First-principles data

- KNaSmTaO5 [P4/nmm], Mg on Na's site, in the growth that favours it most: r2SCAN with HSE06 band edges formation energy (EF = Eg/2) -0.89 eV
- AgAcCaTe3 [P21/m], Ca monovacancy, under the most favorable growth conditions for the defect: r2SCAN+rVV10 with HSE06 band edges formation energy (EF = Eg/2) 1.27 eV
- ordered PbZr0.5Ti0.5O3 [P4mm], F substitutional on O, Wyckoff site 1b, x = 0.5, y = 0.5, z = 0.85, growth conditions minimizing the defect formation energy: r2SCAN with HSE06 band edges (remark: further charges may be stable) formation energy (EF = Eg/2) -0.22 eV
- ordered Mg0.25Zn0.75Se [P-43m], N substitutional on Se, under the most favorable growth conditions for the defect: r2SCAN with HSE06 band edges (remark: further charges may be stable) formation energy (EF = Eg/2) 1.72 eV
- ordered Mg0.75Zn0.25O [P-43m], antisite Mg on the Zn sublattice, under the most favorable growth conditions for the defect: r2SCAN with HSE06 band edges formation energy (EF = Eg/2) 0.26 eV
- I-copper tungsten sulfide, interstitial H atom, under the most favorable growth conditions for the defect: r2SCAN+rVV10 with HSE06 band edges formation energy (EF = Eg/2) 1.77 eV
- CuAu-I In0.5Al0.5As, Fe substitutional on In, under the most favorable growth conditions for the defect: r2SCAN+rVV10 with HSE06 band edges formation energy (EF = Eg/2) 1.05 eV
- GaAgP2Se6 [P-31c], Sb substitutional on Se, under the most favorable growth conditions for the defect: r2SCAN+rVV10 with HSE06 band edges formation energy (EF = Eg/2) 1.60 eV
- SnBaSi3O9 [P-6c2], Si monovacancy, under the most favorable growth conditions for the defect: r2SCAN with HSE06 band edges formation energy (EF = Eg/2) 5.89 eV
- VOF3 [P21/c], F vacancy, site 4e at 0.41 0.61 0.81, in equilibrium with the phases into which the crystal would decompose: r2SCAN+rVV10 with HSE06 band edges (remark: further charges may be stable) formation energy (EF = Eg/2) 0.90 eV
- ordered Mg0.5Cd0.5Se [R3m], Se monovacancy, 3a site (0, 0, 0.88), most favorable growth conditions for the defect: r2SCAN+rVV10 with HSE06 band edges formation energy (EF = Eg/2) 1.59 eV
- indium phosphide, Ge substitutional on P, under the most favorable growth conditions for the defect: r2SCAN+rVV10 with HSE06 band edges (remark: further charges may be stable) formation energy (EF = Eg/2) 0.83 eV
- wurtzite aluminum arsenide, Ti substitutional on Al, under the most favorable growth conditions for the defect: r2SCAN with HSE06 band edges formation energy (EF = Eg/2) 1.72 eV
- Ca2GeSiN4 [I-4], Ho on Ca's site, site 2a at 0 0 0, in equilibrium with the phases into which the crystal would decompose: r2SCAN with HSE06 band edges (remark: further charges may be stable) formation energy (EF = Eg/2) 1.07 eV
- AgBS2 [R3c], P substitutional on S, Wyckoff site 18b, x = 0.13, y = 0.02, z = 0.12, growth conditions minimizing the defect formation energy: r2SCAN with HSE06 band edges (remark: further charges may be stable) formation energy (EF = Eg/2) 1.28 eV
- AgBaSb [P63/mmc], Sn substitutional on Sb, under the most favorable growth conditions for the defect: r2SCAN+rVV10 with HSE06 band edges formation energy (EF = Eg/2) 0.02 eV
- Mg2OSe [Pmmn], N on Se's site, in the growth that favours it most: r2SCAN with HSE06 band edges (remark: further charges may be stable) formation energy (EF = Eg/2) 1.64 eV
- SrCuSF [P4/nmm], S on F's site, in the growth that favours it most: r2SCAN with HSE06 band edges (remark: further charges may be stable) formation energy (EF = Eg/2) 2.27 eV
- DyRbS2 [R-3m], antisite Rb on the Dy sublattice, under the most favorable growth conditions for the defect: r2SCAN+rVV10 with HSE06 band edges (remark: further charges may be stable) formation energy (EF = Eg/2) 1.34 eV
- BeHg2Te3 [Cmc21], I substitutional on Te, Wyckoff site 8b, x = 0.15, y = 0.19, z = 0.39, growth conditions minimizing the defect formation energy: r2SCAN+rVV10 with HSE06 band edges formation energy (EF = Eg/2) 0.83 eV
- ordered GeSe0.25S0.75 [P-1], N substitutional on Se, under the most favorable growth conditions for the defect: r2SCAN+rVV10 with HSE06 band edges (remark: further charges may be stable) formation energy (EF = Eg/2) 1.61 eV
- HgNa4P2 [R-3m], C substitutional on P, under the most favorable growth conditions for the defect: r2SCAN+rVV10 with HSE06 band edges formation energy (EF = Eg/2) 3.86 eV
- MgCaBaAsP [Cmc21], Li substitutional on Ca, under the most favorable growth conditions for the defect: r2SCAN+rVV10 with HSE06 band edges formation energy (EF = Eg/2) 0.67 eV
- MgZn7O8 [P3m1], Zn on Mg's site, in the growth that favours it most: r2SCAN with HSE06 band edges formation energy (EF = Eg/2) -0.10 eV